Calculated properties

crystal  space group  system  theory  remark  result
cubic Y2O3  Ia-3  N–Ca complex (N_O–Ca_Y), charge -1, spin 1/2, on the Y site with 6 O at a mean 2.28 Å, about C1 symmetry, nucleus: Y with 5 O at 2.25 to 2.37 Å and 1 N at 2.30 Å, 2.3 Å from the atom with the most spin  r2SCAN on HSE06 geometries  -  Voronoi spin population of the atom -0.004 electrons
a-InGaZnO4 model prepared by cooling at 270 K/ps  -  O atom (bonded to 2 Ga and 1 Zn; 3.24 Å from the defect) at an O vacancy with one H 4.0 Å away (charge -1; as H on metal; the missing O was bonded to 2 In and 1 Ga; the metals nearest to the vacant site are Zn at 1.7 Å, In at 2.0 Å, In at 2.5 Å, Zn at 3.0 Å and Ga at 3.5 Å)  HSE06 on r2SCAN geometries  such values missed their lab check; a learned potential made the glass; it may ionize in a larger cell; metals trap two of the electrons, and in HSE06 such forms are almost never as stable as charge +1  ¹⁷O quadrupolar coupling constant C_Q 5.58 MHz
Si–Si bond rupture in aqueous medium with HF2⁻ as the etching species (silicon represented by the cluster SiF3–SiH2F)  -  3 additional explicit H₂O, etchant at 1 mol L⁻¹, associative reaction path  LC-ωPBE-D3(BJ)/SMD//B3LYP-D4  this method missed its lab check; the change with temperature is unreliable  log₁₀(k_TST/s⁻¹) per bond (80 °C, [etchant] = 1 M) 2.1
wurtzite AlN  -  Sc–C complex (Sc_Al–C_N), ground-state configuration in each charge state  DD-r2SCAN  not checked against measurements  minimum principal component of the elastic dipole tensor for q = 0 (positive = expansive) 7.4 eV; P_2 (q = 0), elastic dipole tensor eigenvalue with P_1 ≤ P_2 ≤ P_3 (positive for expansion) 18.2 eV; largest principal value of the elastic dipole tensor in charge state 0 (positive for lattice expansion) 18.2 eV
amorphous oxide of In and Zn in the atomic ratio 5:1  -  O atom (bonded to 3 In; 3.42 Å from the defect) at an O vacancy holding two H (charge 0; as two H on metals; the missing O was bonded to 3 In; nearest metals In at 1.8 Å, In at 2.2 Å, In at 2.3 Å, In at 3.1 Å and In at 3.3 Å)  HSE06 on r2SCAN geometries  such values missed their lab check; a learned potential made the glass; includes a lasting rearrangement of the glass  ¹⁷O quadrupolar coupling constant C_Q 5.33 MHz
B-doped In2O3 (Ia-3, 9.5×10²⁰ cm⁻³, 3.12% of In sites substituted)  -  ordered neutral dopants, site CN = 6 (O neighbors), undoped-host lattice (r2SCAN), site sym. 1, w/o SOC  r²SCAN  not checked against measurements; another form is close in energy, and other methods may prefer it  calculated average energy of the dopant-induced band in the gap above E_v 0.20 eV; calculated energy of the in-gap impurity band bottom with respect to the valence band edge 0.04 eV; calculated energy above the VBM of the top of the impurity band in the bandgap 0.35 eV; in-gap impurity band filling 100 %; B contribution to the impurity band in the band gap 0.0 %; weight on the first coordination shell of B of the impurity band (IB) within the bandgap 49 %
(110) surface of NiF2  -  reaction Ni(HCOO)* + F* → Ni vacancy + NiF(HCOO)(g) at a top Ni atom (originally bonded to 5 F), A = 1.20 nm² per surface cell  r2SCAN+rVV10  not checked against measurements  energy to desorb the etch product 6.12 eV
*CH3C(CH3)N → *CH3C(CH2)N + *H on NiAl(100) (Al-terminated)  -  -  RPBE//rev-vdW-DF2  not checked against measurements  ΔE_rxn (species adsorbed separately) -0.14 eV
amorphous SiO2 with 4.1 OH/nm²  -  band of the rock of CH2 bonded to two C (mixed with the rock of CH2 bonded to C and N; the higher in wavenumber of 2 such; 2 modes per cell) at the reacting site after the step O-H* + SiMe3(NC4H8) → O-SiMe2(NC4H8)* + CH4, A_cell = 1.5 nm²  r2SCAN+rVV10  one small patch, and a learned potential made the glass; the product may have lower forms  contribution of the assigned motion to the band 33 %
CF3CO* → CCF3* + O* on Rh(100)  -  -  harmonic transition-state theory on RPBE//rev-vdW-DF2  -  log10(k_f/s⁻¹) at 200 °C 2.5; log10(k_f/s⁻¹) at 300 °C 4.4; log10(k_f/s⁻¹) at 400 °C 5.7; log10 of the reverse rate constant in s⁻¹ at 300 °C, per site at unit coverages 2.2
rutile TiO2  P42/mnm  Pt-for-Ti substitution, charge +2, spin 1, about C1 symmetry, nucleus: O with 3 Ti at 1.92 to 1.99 Å, 2.77 Å from the atom with the most spin, mean of 2 alike  r2SCAN on HSE06 geometries  in a test radical the isotropic part was over 25% off the all-electron value  ¹⁷O Fermi contact term -1.56 MHz; anisotropic part b of the ¹⁷O hyperfine interaction (A∥ = a_iso + 2b) -1.78 MHz
O vacancy in the near-interface region of SiO2 on strained Si0.75Ge0.25(001) (matched to Si)  -  0.9 Å into the Si0.75Ge0.25 from interface 1, total charge 0, reaction: among the atoms of Si-Si + NH3, a step that breaks N-H and forms Si-H  r2SCAN+rVV10  one path at one site in one model; a more direct path may be much lower; not checked against measurements  forward reaction barrier 0.47 eV; E_a,rev 0.85 eV